First-principles data

At the rev-vdW-DF2 level, O out-diffusion at the Rh(111) surface (O coverage 14.2 nm⁻² (8 per cell), least strongly bound atom, lowest-energy site at depth 2.15–4.3 Å → lowest-energy subsurface site at depth ≤ 2.15 Å, others stay on the surface) (remark: not checked against measurements) shows an overall energy barrier without zero-point correction of 1.30 eV, a change in the energy barrier on including zero-point energy of -0.04 eV and a ν$_{0}$(300 °C) of 9.1e+12 s⁻¹.